Compound, Symmetry, System, Method, Remark, Result
Mo, "Im-3m, No. 229", "cleavage along a (100) plane doped with S at Mo sites, S areal density 2.52 nm⁻², i.e. 1 per 4 in-plane primitive cells, uncharged cell, interlayer spacing 1.58 Å at the cut", DFT-r2SCAN, r2SCAN probably overstates the clean faces' magnetism, rigid separation energy (at a rigid opening of 0.25 Å) 0.427 J/m²; rigid separation energy (at a rigid opening of 0.45 Å) 1.091 J/m²; rigid separation energy (at a rigid opening of 0.57 Å) 1.535 J/m²; rigid separation energy (at a rigid opening of 0.65 Å) 1.833 J/m²; rigid separation energy (at a rigid opening of 0.9 Å) 2.719 J/m²; rigid separation energy (at a rigid opening of 1.4 Å) 4.127 J/m²
CuBe, "Pm-3m, No. 221", "cleavage along the (211) plane, cleavage across an interplanar gap of 1.09 Å, exposing Cu and Be atoms on each side", DFT-r2SCAN, -, rigid separation energy (at a rigid opening of 0.15 Å) 0.128 J/m²; rigid separation energy (at a rigid opening of 0.3 Å) 0.428 J/m²; rigid separation energy (at a rigid opening of 0.45 Å) 0.819 J/m²; rigid separation energy (at a rigid opening of 0.6 Å) 1.248 J/m²; rigid separation energy (at a rigid opening of 0.8 Å) 1.822 J/m²; rigid separation energy (at a rigid opening of 1.05 Å) 2.463 J/m²
MoSe2, "P6_3/mmc, No. 194", "cleavage along the (0001) plane, 2H stacking, split between two selenium planes initially separated by 3.24 Å", r2SCAN+rVV10, -, "rigid separation energy (at a rigid opening of 1.05 Å) 0.146 J/m²; rigid separation energy (at a rigid opening of 1.4 Å) 0.194 J/m²; rigid separation energy (at a rigid opening of 1.9 Å) 0.245 J/m²; rigid separation energy (at a rigid opening of 2.6 Å) 0.291 J/m²; rigid separation energy (at a rigid opening of 3.6 Å) 0.326 J/m²; rigid separation energy (rigidly separated, far apart) 0.373 J/m²"
ZrSi2, "Cmcm, No. 63", "cleavage along the (101) plane, C49, c < a < b, split within one atomic plane, Si-terminated on one side and Zr plus Si terminated on the other", DFT-r2SCAN, "this cut was chosen for its relaxed work, and a flat one may break fewer bonds", rigid separation energy (at a rigid opening of 0.15 Å) 0.114 J/m²; rigid separation energy (at a rigid opening of 0.3 Å) 0.388 J/m²; rigid separation energy (at a rigid opening of 0.45 Å) 0.759 J/m²; rigid separation energy (at a rigid opening of 0.56 Å) 1.038 J/m²; rigid separation energy (at a rigid opening of 0.6 Å) 1.140 J/m²; rigid separation energy (at a rigid opening of 0.8 Å) 1.633 J/m²
Pb, "Fm-3m, No. 225", "cleavage along the (111) plane, fracture between adjacent planes of atoms initially 2.88 Å apart", DFT-r2SCAN, -, "rigid separation energy (at a rigid opening of 1.05 Å) 0.333 J/m²; rigid separation energy (at a rigid opening of 1.4 Å) 0.435 J/m²; rigid separation energy (at a rigid opening of 1.9 Å) 0.532 J/m²; rigid separation energy (at a rigid opening of 2.6 Å) 0.605 J/m²; rigid separation energy (at a rigid opening of 3.6 Å) 0.648 J/m²; rigid separation energy (rigidly separated, far apart) 0.662 J/m²"
Ru, P63/mmc, "cleavage through a sheet of Te on Ru sites in the (0001) plane, 3.95 Te per nm² or 1 per 4 primitive cells of the plane, neutral cell, cut between atomic planes 2.13 Å apart", DFT-r2SCAN, -, "rigid separation energy (at a rigid opening of 2.2 Å) 3.928 J/m²; rigid separation energy (rigidly separated, far apart) 4.302 J/m²"